DFT results

Within DFT-PBEsol, a neutral He interstitial in Fr2NbSeBr5 (space group I4mm) (36-atom cell, from the pure elements) is found to have an E<sub>form</sub> of 0.21 eV.
Within PBEsol0, 3R-AgInO<sub>2</sub> is found to have a computed largest gap near E<sub>F</sub> of 2.251 eV and a computed energy separation between the highest filled and lowest empty states of 2.251 eV. When it is measured, the band gap is 1.9 eV (α, delafossite).
Within PBEsol+DMFT, trigonal TaNbC (space group P3m1) is found to have a maximum PM-phase persistent d-shell moment of 0.000 μB and a largest instantaneous d-shell magnetic moment of 1.681 μB.
The (10-10) facet of hexagonal MgSc<sub>2</sub>N (space group P6<sub>3</sub>/mmc) (11.1 Å thick film) was studied in DFT-r2SCAN, where its WF equals 3.11 eV.
Tl substituting for Al (12-fold site) in ScMn4Al8 (space group C2/m) (1 in 16) was studied in DFT-HSE06, where its average DOS within approximately ±0.4 eV of the Fermi level equals 0.330 states/eV per atom.
Within HISS, the (100) facet of orthorhombic NbWMo<sub>4</sub> (space group Cmm2) (4.7 Å thick film) is found to have a WF of 3.86 eV.
Within DFT-r2SCAN, the (010) facet of orthorhombic SrAu<sub>2</sub>SnS<sub>4</sub> (space group I222) (19.0 Å thick film) is found to have a valence band maximum below the vacuum level of 5.63 eV.
Within DFT (LDA), the (100) facet of orthorhombic Pt<sub>2</sub>PdB (space group Cmcm) (5.1 Å thick film) is found to have an average DOS within approximately ±0.2 eV of the Fermi level of 0.504 states/eV per atom.
Bi substituting for Te in Hf3S5Te (space group P3m1) (1 in 4) was studied in rVV10, where its substitution energy E<sub>sub</sub> equals 1.19 eV.
orthorhombic Ag<sub>2</sub>GeSiTe<sub>4</sub> (space group Fmm2) was studied in PET-MAD-S 1.6 (machine-learned potential), where its E<sub>form</sub> equals -0.05 eV/atom.
orthorhombic Zr<sub>2</sub>ZnSi (space group Amm2) was studied in DFT-HSE06, where its average DOS within approximately ±0.4 eV of the Fermi level equals 0.473 states/eV per atom.
N at the O position (4-fold site) in orthorhombic Ca<sub>2</sub>PtO<sub>4</sub> (space group Cmmm) (on 1 of 16 sublattice sites) was studied in SOGGA, where its total magnetic moment per cell equals 1 μB and its largest atomic spin magnetic moment equals 0.376 μB.
orthorhombic TiVGe (space group Pnma) was studied in PET-MAD-S 1.6 (machine-learned potential), where its E<sub>form</sub> equals -0.63 eV/atom.
Within DFT-PBEsol, the (100) facet of tetragonal Ti<sub>2</sub>NbGe<sub>2</sub> (space group P4/mbm) (13.6 Å thick film) is found to have a surface energy σ of 2.51 J m-2.
Within DFT (LDA), rhombohedral Li2IrCl6 (space group #148) is found to have an average DOS within approximately ±0.4 eV of the Fermi level of 0.650 states/eV per atom, a spin polarization around the Fermi energy of -15.90 % and a largest atomic spin magnetic moment of 0.334 μB.
Within DFT-r2SCAN, a neutral Ag vacancy in trigonal La<sub>3</sub>RhAg<sub>2</sub>In<sub>3</sub> (space group P31m) (27 atoms/cell) is found to have an average DOS within approximately ±0.4 eV of the Fermi level of 0.849 states/eV per atom.
Within DFT-r2SCAN, Ru substituting for Ni (next to 3 Ge, 3 Ni, 1 Pt and 3 Si) in Pt3Ni5Ge3Si5 (space group Cm) (1 in 10) is found to have an average DOS within approximately ±0.4 eV of the Fermi level of 0.285 states/eV per atom.
Within DFT-HSE06, KNaTeBr6 (space group P312) is found to have a computed bandgap energy of 3.29 eV.
Within r²SCAN+D3(BJ)-ATM, the (110) facet of orthorhombic La<sub>3</sub>InGe (space group Fmmm) (11.6 Å thick film) (remark: doubtful: it includes the strain energy of another functional's geometry) is found to have a surface energy σ of 1.20 J m-2.
Within DFT-r2SCAN, a neutral Mg interstitial in monoclinic CaMg<sub>8</sub>Al<sub>4</sub> (space group C2/m) (26 atoms/cell) is found to have an average DOS within approximately ±0.4 eV of the Fermi level of 0.369 states/eV per atom.
Within DFT-r2SCAN, Cu at the Pd position in cubic Pd<sub>2</sub>P (space group Fm-3m) (on 1 of 16 sublattice sites) is found to have a substitution energy E<sub>sub</sub> of 0.54 eV.
The (110) facet of CsCl-type ScCo (8.7 Å thick film) was studied in r²SCAN+rVV10, where its surface energy σ equals 2.05 J m-2.
Within rev-vdW-DF2, a two-dimensional crystal of monoclinic LuInI<sub>6</sub> (space group C2) (1L) is found to have an E<sub>form</sub> of -1.16 eV/atom.
Within DFT (LDA), tetragonal Ca<sub>2</sub>AgZn<sub>4</sub>Ge<sub>3</sub> (space group P-4m2) is found to have an average DOS within approximately ±0.4 eV of the Fermi level of 0.258 states/eV per atom.
Within SevenNet-0 (machine-learned potential), trigonal SrIrGaO<sub>6</sub> (space group P312) is found to have a bulk modulus of 84 GPa.
A neutral vanadium interstitial in tetragonal NbVO<sub>5</sub> (space group P4/nmm) (28 atoms/cell) was studied in AK13, where its computed largest gap near E<sub>F</sub> equals 1.685 eV and its computed energy separation between the highest filled and lowest empty states equals 0.000 eV.
Neutral interstitial He in orthorhombic Ba<sub>3</sub>PtAs<sub>4</sub> (space group Immm) (40-atom supercell, elemental reference states) was studied in DFT-HSE06 (remark: doubtful: it includes the strain energy of another functional's geometry), where its E<sub>form</sub> equals 0.35 eV.
Within DFT-HSE06, P at the Sn position in tetragonal In<sub>2</sub>SnTe (space group I-42d) (on 1 of 8 sublattice sites) (remark: doubtful: it includes the strain energy of another functional's geometry) is found to have a substitution energy E<sub>sub</sub> of 0.18 eV.
Pb at the Sn position (5-fold site) in orthorhombic Ba<sub>2</sub>Pd<sub>4</sub>Sn<sub>3</sub>Bi (space group C222) (on 1 of 9 sublattice sites) was studied in DFT-HSE06 (remark: doubtful: it includes the strain energy of another functional's geometry), where its substitution energy E<sub>sub</sub> equals 0.41 eV.
The (0001) facet of trigonal Pt<sub>7</sub>Au<sub>2</sub> (space group P-31m) (6.9 Å thick film) was studied in vdW-DF-C09, where its WF equals 5.97 eV.
Cd substituting for Mn in BaMnFeAs2 (space group I-4m2) (1 in 5) was studied in r²SCAN+rVV10 (remark: doubtful: it includes the strain energy of another functional's geometry), where its substitution energy E<sub>sub</sub> equals 0.39 eV.
Within EAM (force field), monoclinic Pd<sub>16</sub>AgAu (space group C2/m) is found to have a modulus of rigidity (Hill average) of 45.57 GPa, an E<sub>Hill</sub> of 126.4 GPa, a highest zone-center phonon frequency of the computed cell of 208.6 cm⁻¹, an alloy formation enthalpy from the I4/mmm parent compounds Pd<sub>8</sub>Au and Pd<sub>8</sub>Ag of -0.745 meV atom⁻¹, a Poisson's ratio (Voigt–Reuss–Hill average) of 0.387 and a longitudinal sound speed in the polycrystalline material of 4.460 km/s.